Pt3Cu9Al4 [P-43m] was studied in PBE, where its computed Eg equals 0.00 eV. GaCsO2 [#227] was studied in DD-r2SCANH with spin-orbit coupling, where its computed Eg equals 6.53 eV. Within r2SCAN, YSeF [#62] is found to have a computed Eg of 3.19 eV. CuRb3O2 [#136] (start: r²SCAN) was studied in GW (G₀W₀@r2SCAN), where its computed Eg equals 3.32 eV. Within r2SCAN+rVV10, BiPtAc [#160] is found to have a computed Eg of 0.00 eV. Within r2SCAN, TaGaF6 [#148] is found to have a computed Eg of 4.44 eV. Within r2SCAN+U, beta-CoO2H is found to have a computed Eg of 2.66 eV. Within HSE06, ThBiLaSe2 [#62] is found to have a computed Eg of 0.00 eV. Within HSE06, AuTlI2 [#12] is found to have a computed Eg of 3.54 eV. SnZn3Mn5Zr [#8] was studied in r2SCAN+rVV10, where its computed Eg equals 0.00 eV. ZnK5As2Br [#156] was studied in HSE06, where its computed Eg equals 1.41 eV. BPO4 [#20] was studied in HSE06, where its computed Eg equals 9.00 eV.